Relaxed structures from a DFT study of an As vacancy near the interface of HfO2 on In-terminated InAs(001)

They can include metastable forms and reference structures, such as a clean host or a free molecule. Learned potentials proposed many of the starting structures, and made any amorphous part.

A periodic cell (As39H2Hf42In48O95, charge +2, net moment 1 μB), relaxed in r2SCAN:
226
Lattice="12.2171 0 0 0 12.2171 0 -0.5656 0.4822 28.2393" pbc="T T T"
O 0.851 0.731 0.049
In 12.015 2.758 0.234
In 5.893 3.266 0.19
In 8.622 6.889 0.391
In 9.295 11.899 0.437
In 2.873 0.14 0.672
In 2.769 6.517 0.746
As 10.676 7.958 1.601
As 1.217 4.62 1.701
As 7.381 4.897 1.697
As 7.364 10.778 1.78
As 10.371 1.608 1.857
As 4.579 1.671 1.916
As 4.548 8.023 1.854
As 1.333 10.706 2.004
In 2.898 3.227 3.241
In 11.925 6.221 3.193
In 9.045 9.286 3.243
In 8.866 3.301 3.262
In 5.994 0.105 3.431
In 12.018 0.127 3.358
In 5.923 6.338 3.361
In 2.928 9.287 3.487
As 1.374 1.695 4.814
As 10.471 4.726 4.819
As 4.362 4.777 4.82
As 1.302 7.68 4.808
As 7.475 1.716 4.885
As 7.529 7.81 4.857
As 10.47 10.83 4.87
As 4.451 10.843 4.971
In 12.055 3.216 6.343
In 12.048 9.276 6.332
In 2.86 0.173 6.396
In 8.993 0.163 6.411
In 5.898 3.251 6.354
In 2.829 6.234 6.404
In 9.01 6.263 6.403
In 6.013 9.306 6.436
As 4.359 1.744 7.896
As 10.566 1.669 7.893
As 7.427 4.766 7.892
As 10.594 7.744 7.929
As 4.404 7.772 7.877
As 1.377 10.776 7.885
As 1.303 4.75 7.961
As 7.526 10.824 7.983
In 9.026 3.247 9.346
In 5.91 0.198 9.356
In 5.878 6.26 9.443
In -0.161 12.289 9.4
In 2.851 3.245 9.486
In 2.874 9.23 9.452
In 9.094 9.248 9.476
In -0.112 6.311 9.597
As 7.5 1.697 10.807
As 1.288 1.661 10.916
As 4.386 10.852 10.894
As 4.35 4.808 11.016
As 10.412 4.815 10.972
As 7.479 7.726 10.982
As 10.705 10.68 11.016
As 1.51 7.764 11.203
In 6.307 9.693 12.218
In 8.999 12.265 12.214
In 6.076 3.321 12.317
In 11.935 3.211 12.377
In 2.868 12.393 12.406
In 8.902 6.229 12.673
In 0.011 9.28 12.796
In 3.052 6.285 12.893
As 4.534 1.708 13.661
As 10.213 1.736 13.745
As 1.253 4.555 14.03
As 7.791 10.785 13.999
As 7.272 4.739 14.193
As 10.601 7.609 14.183
As 1.493 11.087 14.228
In 6.028 12.378 15.088
In 5.176 6.158 15.194
In 3.02 3.06 15.262
In 11.738 0.447 15.367
In 8.491 2.747 15.533
In 11.546 5.498 15.538
In 9.517 9.242 15.899
O 10.057 4.131 16.14
O 3.778 4.835 16.067
O 11.073 10.784 16.057
In 3.07 10.215 16.205
O 5.117 10.869 16.197
O 6.694 1.696 16.438
O 2.719 1.585 16.629
O -0.136 2.025 16.787
H 8.093 9.41 16.849
O 9.439 1.674 17.183
O 1.509 9.3 17.348
O 5.528 6.393 17.497
O 8.426 6.565 17.594
O 10.831 8.373 17.563
O 11.777 5.37 17.695
Hf 10.697 3.223 17.843
O 4.065 9.145 17.776
Hf -0.307 10.168 17.8
Hf 3.853 5.312 18.043
Hf 1.444 1.697 18.054
Hf 5.687 10.379 18.18
Hf 5.824 1.827 18.272
O 4.689 3.376 18.278
O 0.768 11.952 18.289
O 2.26 3.909 18.543
Hf 10.2 6.704 18.53
O 7.508 11.413 18.533
O 4.88 12.294 18.477
O 10.082 10.901 18.628
O 2.272 6.551 18.683
Hf 9.052 0.517 18.826
Hf 7.006 6.796 18.86
O 6.884 8.875 18.971
O 9.734 4.625 19.141
Hf 2.544 8.676 19.108
O 0.09 3.089 19.214
O 7.543 2.063 19.253
Hf 0.755 5.16 19.444
O 10.002 2.153 19.648
O 2.591 1.306 19.695
O 0.438 9.618 19.705
Hf 8.606 9.962 19.742
O 8.987 7.785 19.85
O 2.865 10.609 19.752
O 4.354 5.143 20.019
O 7.206 5.118 20.007
O 11.739 6.878 19.967
Hf 3.477 3.243 20.214
O 4.306 7.932 20.156
O 5.32 10.465 20.215
Hf 8.438 3.547 20.32
O 5.048 1.907 20.397
Hf 1.202 11.498 20.459
Hf 4.217 12.141 20.452
O 11.706 12.526 20.562
O 8.971 11.861 20.757
O 2.136 4.904 20.984
Hf 11.514 2.38 21.115
O 1.819 7.859 21.11
O 10.2 9.534 21.24
Hf -0.085 8.409 21.29
O -0.306 4.553 21.381
Hf 3.447 6.514 21.407
O 6.844 7.317 21.527
Hf 5.591 8.911 21.489
O 7.647 9.773 21.679
O 1.196 2.524 21.845
O 2.637 12.168 21.84
O 5.781 12.36 21.887
O 9.706 3.242 21.989
O 6.952 3.315 21.992
O 8.86 5.835 22
Hf 8.845 7.944 22.004
Hf 10.543 11.512 22.096
O 0.383 10.46 22.181
O 3.715 2.912 22.255
Hf 6.875 5.329 22.334
O 4.961 5.594 22.508
Hf 5.499 1.979 22.58
O 10.828 7.433 22.645
O 11.165 1.16 22.71
Hf 10.542 5.098 22.803
O 4.204 8.063 22.757
Hf 1.398 4.471 22.883
Hf 7.132 11.42 23.146
Hf 2.309 1.467 23.227
O 5.561 10.117 23.21
O 2.705 5.894 23.31
O 9.016 12.258 23.424
O 0.069 5.644 23.831
Hf 9.822 1.953 23.983
O 8.583 8.058 23.966
O 4.075 1.071 24.094
O 6.684 1.075 24.068
O 11.093 3.512 24.12
O 10.825 10.626 24.05
O 1.887 3.174 24.325
O 6.841 5.358 24.336
O 1.007 0.436 24.358
Hf 4.501 6.15 24.426
Hf 0.713 10.598 24.383
Hf 4.248 9.262 24.541
O 9.81 5.738 24.67
O 0.364 8.59 24.686
O 2.732 10.591 24.708
Hf 10.571 7.832 24.802
O 8.368 3.037 24.872
O 7.731 10.538 24.944
O 5.738 7.82 25.05
O 3.17 7.661 25.243
O 4.122 4.554 25.438
O 10.618 0.955 25.53
Hf 9.583 11.206 25.646
Hf 11.574 4.815 25.709
Hf 7.454 8.589 25.704
Hf 6.988 1.83 25.935
Hf 8.244 4.88 25.875
O 9.683 9.139 26.037
O 5.047 10.444 26.03
Hf 3.909 12.253 25.98
Hf 1.335 7.377 26.091
O 1.361 5.346 26.188
O 11.51 6.826 26.247
Hf 0.317 1.004 26.294
Hf 2.522 3.675 26.298
O 0.221 11.112 26.328
O 2.415 1.435 26.528
O 8.199 0.492 26.638
O 0.259 3.127 26.567
O 8.083 6.766 26.599
O 5.267 1.27 26.683
O 6.897 3.647 26.957
O 10.018 4.339 26.959
H 2.908 6.723 27.395
O 1.012 8.449 27.742
O 6.921 8.911 27.654
O 10.077 11.179 27.662
O 3.511 11.479 27.844
O 3.358 4.058 28.007
In -0.408 10.017 28.162
In 5.178 10.109 28.193

A periodic cell (As39H2Hf42In48O95, charge -1), relaxed in r2SCAN:
226
Lattice="12.2171 0 0 0 12.2171 0 -0.5656 0.4822 28.2393" pbc="T T T"
O 0.875 0.733 0.054
In 5.888 3.223 0.191
In 12.022 2.75 0.255
In 8.609 6.87 0.407
In 9.273 11.893 0.44
In 2.849 0.094 0.737
In 2.765 6.487 0.75
As 10.666 7.941 1.594
As 1.207 4.607 1.708
As 7.364 4.866 1.691
As 10.359 1.591 1.847
As 4.538 7.994 1.847
As 7.356 10.764 1.783
As 4.562 1.651 1.925
As 1.296 10.654 2.017
In 2.884 3.207 3.245
In 11.895 6.196 3.19
In 9.022 9.252 3.236
In 8.841 3.263 3.257
In 5.966 0.074 3.428
In 11.987 0.092 3.352
In 5.895 6.298 3.355
In 2.888 9.222 3.478
As 1.345 1.661 4.789
As 4.336 4.747 4.83
As 10.443 4.685 4.798
As 1.266 7.629 4.816
As 7.493 7.777 4.838
As 7.456 1.675 4.877
As 4.424 10.781 4.935
As 10.435 10.799 4.862
In 5.865 3.193 6.335
In 12.013 3.161 6.318
In 11.997 9.227 6.316
In 2.82 12.314 6.336
In 8.954 0.114 6.414
In 2.777 6.181 6.408
In 8.951 6.204 6.36
In 5.968 9.262 6.418
As 4.326 1.64 7.828
As 1.33 10.734 7.844
As 10.528 1.625 7.884
As 1.24 4.684 7.942
As 7.4 4.701 7.865
As 4.363 7.729 7.861
As 10.504 7.697 7.88
As 7.475 10.772 7.975
In 8.979 3.188 9.349
In 2.783 3.103 9.384
In 5.834 6.19 9.397
In 2.826 9.198 9.416
In 12.009 12.223 9.379
In 5.857 12.358 9.352
In 11.978 6.239 9.529
In 9.022 9.173 9.469
As 7.45 1.637 10.804
As 1.24 1.583 10.898
As 4.338 4.606 10.855
As 4.308 10.826 10.898
As 10.343 4.754 10.987
As 7.421 7.629 10.975
As 10.64 10.623 10.977
As 1.352 7.73 11.057
In 6.237 9.618 12.167
In 8.941 12.193 12.203
In 11.829 3.079 12.361
In 6.072 3.283 12.356
In 2.855 6.065 12.483
In 2.788 12.356 12.472
In 8.775 6.094 12.742
In -0.002 9.291 12.769
As 4.496 1.693 13.706
As 10.146 1.633 13.781
As 1.188 4.434 13.936
As 7.727 10.682 13.95
As 10.552 7.59 14.12
As 7.023 4.811 14.273
As 1.543 10.94 14.277
In 4.107 6.816 14.861
In 6.001 12.289 15.076
In 11.825 0.379 15.298
In 3.142 3.263 15.293
In 8.433 2.832 15.479
In 11.561 5.512 15.454
In 9.566 9.207 15.91
In 3.412 9.437 15.963
O 11.112 10.744 16.049
O 10.084 4.152 16.096
O 3.571 5.178 16.093
O 5.237 10.737 16.229
O 6.75 1.547 16.43
O 2.74 1.755 16.606
O -0.16 1.969 16.788
H 8.166 9.468 16.869
O 9.392 1.772 17.194
O 1.614 9.213 17.375
O 10.901 8.372 17.558
O 11.82 5.403 17.652
O 8.487 6.615 17.666
Hf -0.169 10.151 17.749
Hf 10.709 3.248 17.797
O 4.959 3.465 17.854
O 5.575 6.452 17.902
Hf 1.462 1.74 18.005
O 4.189 9.105 17.956
Hf 4.053 5.244 18.103
Hf 5.868 1.838 18.214
Hf 5.74 10.394 18.189
O 0.804 11.941 18.261
Hf 10.266 6.726 18.524
O 4.909 12.301 18.489
O 2.346 3.816 18.612
O 10.148 10.93 18.612
O 7.564 11.445 18.572
Hf 9.101 0.533 18.786
O 2.365 6.514 18.766
Hf 7.109 6.862 19.011
O 6.99 8.938 19.034
O 9.758 4.621 19.138
Hf 2.615 8.68 19.135
O 0.109 3.138 19.183
O 7.547 2.059 19.281
Hf 0.843 5.227 19.352
O 2.504 1.183 19.684
O 10.047 2.156 19.657
O 0.453 9.658 19.705
Hf 8.696 10.012 19.751
O 2.912 10.576 19.848
O 9.127 7.83 19.906
O -0.388 6.87 19.976
O 4.305 4.915 20.137
O 7.258 5.113 20.11
O 4.376 7.89 20.243
Hf 8.471 3.527 20.317
O 5.364 10.477 20.267
O 4.906 1.989 20.376
Hf 3.214 3.171 20.441
Hf 1.261 11.578 20.394
Hf 4.256 12.144 20.442
O 11.746 0.35 20.575
O 9.03 11.899 20.759
O 2.06 4.996 21.032
Hf 11.553 2.433 21.082
O 1.868 7.903 21.154
Hf -0.027 8.452 21.277
O 10.252 9.604 21.293
Hf 3.474 6.492 21.412
O -0.3 4.518 21.467
O 6.911 7.35 21.486
Hf 5.621 8.931 21.52
O 1.372 2.58 21.721
O 7.694 9.809 21.73
O 5.858 12.431 21.832
O 2.69 12.232 21.862
O 6.977 3.318 22.02
O 9.713 3.255 22.002
Hf 8.897 8.003 22.029
O 8.887 5.895 22.071
Hf 10.612 11.567 22.087
O 0.441 10.509 22.191
Hf 6.913 5.343 22.311
O 3.756 2.989 22.431
O 5.016 5.67 22.524
Hf 5.525 2.017 22.574
O 11.265 1.246 22.719
O 10.871 7.475 22.655
Hf 10.557 5.133 22.831
O 4.239 8.095 22.81
Hf 1.393 4.532 22.934
Hf 7.179 11.451 23.11
O 5.58 10.189 23.23
Hf 2.344 1.478 23.262
O 2.743 5.91 23.338
O 9.06 12.323 23.402
O 0.076 5.709 23.874
Hf 9.858 1.992 23.964
O 8.624 8.083 23.997
O 10.862 10.681 24.05
O 4.087 1.044 24.12
O 6.694 1.107 24.063
O 11.107 3.564 24.155
O 1.824 3.179 24.337
O 6.857 5.371 24.346
O 1.037 0.443 24.375
Hf 4.551 6.182 24.441
Hf 0.742 10.614 24.365
Hf 4.283 9.293 24.557
O 9.828 5.768 24.707
O 0.394 8.611 24.702
O 2.756 10.601 24.748
Hf 10.608 7.845 24.816
O 8.402 3.056 24.882
O 7.787 10.575 24.927
O 5.787 7.859 25.065
O 3.217 7.682 25.28
O 4.129 4.572 25.432
O 10.645 0.992 25.529
Hf 9.631 11.247 25.647
Hf 7.498 8.634 25.721
Hf 11.575 4.84 25.752
Hf 7.01 1.848 25.924
Hf 8.245 4.904 25.878
O 9.736 9.172 26.045
Hf 3.929 12.273 26.011
Hf 1.367 7.391 26.096
O 5.084 10.47 26.061
O 1.375 5.359 26.193
Hf 0.343 1.022 26.301
Hf 2.536 3.689 26.299
O 11.534 6.852 26.281
O 0.212 11.13 26.326
O 2.435 1.465 26.513
O 8.219 0.516 26.633
O 0.264 3.145 26.595
O 8.096 6.788 26.606
O 5.292 1.298 26.705
O 6.901 3.662 26.95
O 10.021 4.364 26.99
H 2.91 6.716 27.398
O 1.036 8.458 27.744
O 6.945 8.923 27.668
O 10.081 11.201 27.67
O 3.504 11.487 27.861
O 3.363 4.078 28.005
In -0.416 10.009 28.144
In 5.177 10.101 28.212

A periodic cell (As39H2Hf42In48O95, charge -1), relaxed in r2SCAN:
226
Lattice="12.2171 0 0 0 12.2171 0 -0.5656 0.4822 28.2393" pbc="T T T"
O 0.885 0.736 0.045
In 12.039 2.757 0.249
In 5.894 3.246 0.213
In 8.612 6.877 0.412
In 9.285 11.897 0.447
In 2.857 0.096 0.744
In 2.764 6.502 0.752
As 10.668 7.948 1.602
As 1.214 4.616 1.714
As 7.376 4.879 1.705
As 10.372 1.604 1.845
As 7.357 10.772 1.781
As 4.568 1.659 1.93
As 4.536 8.007 1.853
As 1.303 10.664 2.027
In 11.906 6.21 3.207
In 9.025 9.266 3.247
In 2.896 3.221 3.26
In 8.859 3.274 3.272
In 5.977 0.085 3.439
In 11.999 0.111 3.364
In 5.897 6.309 3.366
In 2.897 9.24 3.501
As 1.358 1.679 4.801
As 10.454 4.701 4.818
As 4.352 4.754 4.849
As 1.278 7.644 4.834
As 7.492 7.793 4.844
As 7.466 1.69 4.888
As 10.448 10.814 4.866
As 4.431 10.806 4.957
In 12.044 3.189 6.342
In 12.011 9.251 6.337
In 2.843 0.141 6.37
In 8.973 0.133 6.422
In 5.883 3.201 6.371
In 2.8 6.2 6.431
In 8.952 6.226 6.374
In 5.965 9.266 6.437
As 10.545 1.647 7.893
As 4.345 1.67 7.889
As 7.408 4.729 7.896
As 4.374 7.744 7.898
As 10.508 7.721 7.887
As 1.35 10.768 7.86
As 1.278 4.697 7.968
As 7.49 10.783 7.971
In 9.004 3.214 9.361
In -0.179 12.266 9.397
In 5.879 12.342 9.374
In 2.868 3.203 9.477
In 5.814 6.177 9.456
In 12.02 6.287 9.527
In 2.805 9.206 9.451
In 9.029 9.2 9.479
As 7.46 1.657 10.801
As 1.288 1.619 10.914
As 4.379 10.77 10.938
As 4.264 4.785 11.03
As 10.413 4.76 10.98
As 7.445 7.648 10.994
As 10.645 10.663 10.986
As 1.414 7.687 11.084
In 8.975 12.251 12.211
In 6.027 3.312 12.281
In 6.25 9.541 12.332
In 11.963 3.178 12.408
In 2.87 12.364 12.416
In 8.852 6.118 12.692
In -0.025 9.204 12.692
In 3.133 6.543 12.956
As 4.49 1.73 13.686
As 10.23 1.688 13.754
As 1.254 4.644 13.953
As 7.763 10.791 14.008
As 7.153 4.733 14.198
As 10.553 7.596 14.158
As 1.513 10.969 14.194
In 5.994 12.388 15.084
In 3.084 3.293 15.238
In 11.815 0.412 15.325
In 5.353 6.748 15.372
In 8.482 2.796 15.464
In 11.562 5.492 15.491
In 9.491 9.283 15.833
O 11.079 10.783 16.05
O 10.062 4.15 16.134
O 3.879 5.071 16.055
In 3.182 9.952 16.07
O 5.145 10.858 16.228
O 6.674 1.681 16.451
O 2.728 1.792 16.604
O -0.164 1.985 16.804
H 8.179 9.404 16.944
O 9.39 1.727 17.183
O 1.551 9.285 17.346
O 10.865 8.388 17.567
O 11.784 5.391 17.692
O 8.438 6.577 17.672
Hf 10.69 3.233 17.819
O 5.567 6.439 17.787
O 4.107 9.111 17.812
Hf -0.268 10.169 17.765
Hf 1.463 1.757 18.022
Hf 3.916 5.328 18.037
Hf 5.701 10.387 18.19
Hf 5.829 1.838 18.26
O 4.707 3.401 18.279
O 0.794 11.964 18.274
Hf 10.237 6.728 18.505
O 7.526 11.42 18.534
O 4.896 12.303 18.493
O 2.273 3.92 18.57
O 10.116 10.929 18.625
O 2.303 6.558 18.717
Hf 9.064 0.529 18.791
Hf 7.073 6.829 19.016
O 6.912 8.913 19.036
Hf 2.564 8.686 19.111
O 0.092 3.113 19.202
O 9.736 4.61 19.155
O 7.536 2.046 19.274
Hf 0.773 5.186 19.427
O 10.017 2.138 19.65
O 2.572 1.273 19.679
O 0.454 9.647 19.695
Hf 8.645 9.988 19.739
O 2.894 10.604 19.775
O 9.049 7.815 19.881
O 11.766 6.895 19.973
O 4.354 5.115 20.089
O 7.228 5.087 20.096
Hf 3.467 3.271 20.237
O 4.317 7.953 20.198
O 5.336 10.485 20.242
Hf 8.457 3.517 20.325
O 5.025 1.925 20.42
Hf 1.231 11.553 20.397
Hf 4.231 12.154 20.458
O 11.721 12.548 20.57
O 8.987 11.875 20.754
O 2.119 4.942 20.999
Hf 11.53 2.406 21.1
O 1.834 7.885 21.131
Hf -0.062 8.443 21.277
O 10.223 9.571 21.258
O -0.305 4.562 21.393
Hf 3.46 6.524 21.415
O 6.873 7.327 21.471
Hf 5.609 8.93 21.496
O 7.67 9.789 21.707
O 1.226 2.547 21.82
O 2.652 12.198 21.84
O 5.808 12.378 21.89
O 6.964 3.305 22.038
O 9.714 3.258 21.995
Hf 8.871 7.981 22.017
O 8.872 5.88 22.053
Hf 10.571 11.541 22.084
O 0.405 10.491 22.176
O 3.72 2.952 22.286
Hf 6.897 5.325 22.329
O 4.996 5.643 22.526
Hf 5.496 1.99 22.592
O 11.191 1.196 22.71
O 10.85 7.467 22.652
Hf 10.555 5.121 22.81
O 4.228 8.084 22.782
Hf 1.405 4.494 22.887
Hf 7.155 11.436 23.144
Hf 2.315 1.484 23.223
O 5.579 10.142 23.227
O 2.727 5.903 23.322
O 9.034 12.288 23.42
O 0.079 5.67 23.838
Hf 9.84 1.97 23.983
O 8.601 8.077 23.982
O 10.84 10.651 24.046
O 4.08 1.082 24.094
O 6.688 1.083 24.082
O 11.102 3.538 24.127
O 1.874 3.187 24.323
O 6.857 5.368 24.348
O 1.017 0.445 24.352
Hf 4.526 6.168 24.435
Hf 0.725 10.612 24.363
Hf 4.267 9.281 24.552
O 9.825 5.757 24.683
O 0.382 8.605 24.691
O 2.746 10.604 24.714
Hf 10.59 7.844 24.807
O 8.384 3.047 24.879
O 7.759 10.556 24.95
O 5.762 7.84 25.065
O 3.192 7.677 25.258
O 4.133 4.558 25.423
O 10.637 0.975 25.532
Hf 11.581 4.828 25.72
Hf 7.477 8.609 25.722
Hf 9.611 11.227 25.651
Hf 7.002 1.842 25.938
Hf 8.25 4.893 25.882
O 9.712 9.155 26.043
O 5.058 10.46 26.049
Hf 3.915 12.273 25.993
Hf 1.352 7.387 26.094
O 1.37 5.355 26.185
Hf 0.343 1.013 26.297
Hf 2.535 3.683 26.293
O 11.526 6.84 26.256
O 0.217 11.122 26.319
O 2.428 1.46 26.492
O 8.215 0.508 26.638
O 0.264 3.137 26.572
O 8.097 6.778 26.608
O 5.279 1.283 26.692
O 6.904 3.658 26.959
O 10.027 4.355 26.965
H 2.899 6.725 27.395
O 1.022 8.458 27.738
O 6.928 8.912 27.663
O 10.082 11.194 27.666
O 3.495 11.494 27.844
O 3.373 4.078 27.991
In -0.412 10.014 28.162
In 5.17 10.108 28.211

A periodic cell (As39H2Hf42In48O95, charge -2, net moment 1 μB), relaxed in r2SCAN:
226
Lattice="12.2171 0 0 0 12.2171 0 -0.5656 0.4822 28.2393" pbc="T T T"
O 0.875 0.742 0.04
In 12.026 2.76 0.232
In 5.897 3.237 0.192
In 8.615 6.877 0.412
In 9.286 11.897 0.441
In 2.858 0.112 0.717
In 2.77 6.492 0.75
As 10.674 7.947 1.599
As 1.213 4.608 1.705
As 7.372 4.873 1.697
As 10.373 1.6 1.843
As 4.546 7.998 1.846
As 7.364 10.767 1.782
As 4.569 1.658 1.925
As 1.311 10.668 2.008
In 11.907 6.2 3.197
In 9.028 9.254 3.247
In 2.89 3.212 3.253
In 8.847 3.262 3.262
In 5.969 0.075 3.432
In 11.997 0.096 3.355
In 5.899 6.3 3.366
In 2.893 9.229 3.479
As 1.355 1.661 4.796
As 4.346 4.744 4.844
As 10.449 4.688 4.801
As 1.28 7.633 4.822
As 7.497 7.779 4.847
As 7.459 1.675 4.882
As 4.429 10.782 4.942
As 10.449 10.8 4.869
In 12.019 3.162 6.325
In 12.009 9.225 6.338
In 8.954 0.109 6.422
In 5.866 3.177 6.365
In 2.8 6.195 6.426
In 8.96 6.206 6.374
In 5.966 9.256 6.439
In 2.832 12.319 6.356
As 4.352 1.606 7.869
As 10.532 1.621 7.885
As 1.255 4.685 7.938
As 7.403 4.702 7.875
As 4.375 7.73 7.899
As 10.498 7.71 7.894
As 1.352 10.73 7.862
As 7.476 10.771 7.983
In 2.797 3.099 9.384
In 8.977 3.178 9.356
In 5.876 6.205 9.447
In 12.018 12.223 9.386
In 5.848 12.285 9.435
In 11.988 6.244 9.52
In 2.875 9.243 9.476
In 8.992 9.173 9.503
As 7.443 1.633 10.816
As 1.258 1.576 10.901
As 4.327 4.619 10.858
As 10.374 4.736 10.971
As 1.349 7.744 11.049
As 7.413 7.673 11.024
As 10.643 10.621 10.978
As 4.42 10.714 11.032
In 8.937 12.179 12.199
In 11.845 3.07 12.368
In 6.048 3.284 12.36
In 2.817 12.294 12.418
In 2.841 6.093 12.491
In 8.8 6.109 12.683
In 5.961 9.176 12.704
In -0.011 9.278 12.781
As 4.478 1.668 13.687
As 10.141 1.641 13.769
As 1.161 4.479 13.936
As 7.728 10.73 13.963
As 10.519 7.619 14.14
As 7.045 4.843 14.233
As 1.539 10.949 14.263
In 4.29 6.841 14.743
In 6.004 12.322 15.108
In 3.105 3.262 15.23
In 11.836 0.409 15.287
In 8.43 2.862 15.464
In 11.535 5.545 15.47
In 9.45 9.388 15.772
In 3.405 9.411 15.932
O 3.737 5.131 16.025
O 11.09 10.789 16.044
O 10.072 4.163 16.101
O 5.236 10.751 16.235
O 6.668 1.677 16.43
O 2.737 1.802 16.61
O -0.161 1.984 16.789
H 8.238 9.371 17
O 9.375 1.768 17.174
O 1.601 9.238 17.357
O 10.914 8.388 17.564
O 11.806 5.399 17.667
O 8.476 6.584 17.674
Hf -0.201 10.138 17.728
Hf 10.699 3.246 17.795
O 5.583 6.453 17.857
O 4.174 9.093 17.935
Hf 1.463 1.752 18.016
Hf 3.977 5.362 18.029
Hf 5.843 1.847 18.248
O 4.739 3.425 18.224
Hf 5.718 10.389 18.189
O 0.809 11.966 18.275
Hf 10.268 6.754 18.497
O 7.556 11.437 18.547
O 4.915 12.309 18.488
O 2.293 3.915 18.573
O 10.148 10.942 18.615
O 2.345 6.556 18.737
Hf 9.095 0.533 18.77
Hf 7.101 6.847 19.007
O 9.756 4.611 19.144
Hf 2.592 8.702 19.118
O 6.951 8.928 19.058
O 0.101 3.121 19.189
O 7.548 2.061 19.262
Hf 0.806 5.193 19.401
O 10.035 2.143 19.64
O 2.568 1.263 19.676
O 0.461 9.671 19.694
Hf 8.682 10.006 19.728
O 2.912 10.608 19.81
O 9.101 7.834 19.891
O 11.805 6.896 19.968
O 4.363 5.099 20.097
O 7.254 5.101 20.109
Hf 3.466 3.281 20.229
O 4.347 7.943 20.246
Hf 8.475 3.523 20.309
O 5.359 10.496 20.271
O 5.029 1.943 20.405
Hf 1.249 11.577 20.375
Hf 4.25 12.157 20.451
O 11.733 12.565 20.574
O 9.01 11.892 20.754
O 2.124 4.952 21.001
Hf 11.542 2.42 21.089
O 1.851 7.899 21.151
Hf -0.042 8.453 21.261
O 10.244 9.593 21.272
O -0.294 4.566 21.396
Hf 3.472 6.525 21.419
O 6.904 7.343 21.487
Hf 5.627 8.937 21.506
O 7.694 9.806 21.724
O 1.241 2.559 21.815
O 2.673 12.217 21.843
O 5.831 12.402 21.885
O 6.978 3.314 22.036
O 9.724 3.266 21.991
Hf 8.892 8 22.016
O 8.892 5.897 22.065
Hf 10.592 11.556 22.077
O 0.426 10.511 22.181
O 3.729 2.96 22.287
Hf 6.917 5.338 22.312
O 5.016 5.65 22.527
Hf 5.51 2.009 22.583
O 11.21 1.215 22.712
O 10.873 7.48 22.653
Hf 10.573 5.133 22.806
O 4.251 8.084 22.813
Hf 1.417 4.5 22.885
Hf 7.173 11.443 23.124
Hf 2.332 1.492 23.213
O 5.591 10.164 23.238
O 2.744 5.904 23.332
O 9.051 12.299 23.425
O 0.095 5.681 23.841
Hf 9.851 1.984 23.97
O 8.626 8.087 23.99
O 10.859 10.663 24.048
O 4.091 1.096 24.106
O 6.7 1.1 24.078
O 11.113 3.551 24.129
O 1.886 3.195 24.326
O 6.874 5.381 24.346
Hf 0.744 10.622 24.345
O 1.038 0.456 24.355
Hf 4.548 6.183 24.433
Hf 4.285 9.292 24.558
O 9.842 5.767 24.688
O 0.403 8.619 24.697
O 2.763 10.615 24.723
Hf 10.611 7.855 24.802
O 8.4 3.059 24.881
O 7.778 10.565 24.946
O 5.783 7.854 25.078
O 3.213 7.687 25.274
O 4.149 4.575 25.433
O 10.646 0.99 25.528
Hf 9.626 11.24 25.639
Hf 11.595 4.838 25.719
Hf 7.501 8.622 25.72
Hf 7.014 1.853 25.929
Hf 8.258 4.907 25.868
O 9.738 9.168 26.044
Hf 3.931 12.287 25.99
Hf 1.368 7.396 26.092
O 5.079 10.48 26.054
O 1.384 5.364 26.186
Hf 0.348 1.021 26.287
Hf 2.546 3.693 26.287
O 11.542 6.849 26.256
O 0.227 11.134 26.315
O 2.439 1.464 26.513
O 8.222 0.519 26.637
O 0.279 3.146 26.569
O 8.113 6.786 26.611
O 5.289 1.307 26.7
O 6.914 3.671 26.952
O 10.044 4.359 26.97
H 2.912 6.724 27.397
O 1.034 8.46 27.743
O 6.946 8.922 27.666
O 10.088 11.203 27.662
O 3.51 11.499 27.845
O 3.374 4.081 27.997
In -0.407 10.019 28.141
In 5.181 10.113 28.206
